First-principles data

- stibnite Sb2S3 (space group Pnma), Li on Sb's site, on the 4c site with 6 S neighbours at a mean 2.84 Å: DD-RSH-CAM closest lithium–sulfur distance, charge state 0 2.45 Å, Li off-site displacement, q = 0 0.38 Å, closest lithium–sulfur distance, charge state -2 2.45 Å, Li off-site displacement, q = -2 0.55 Å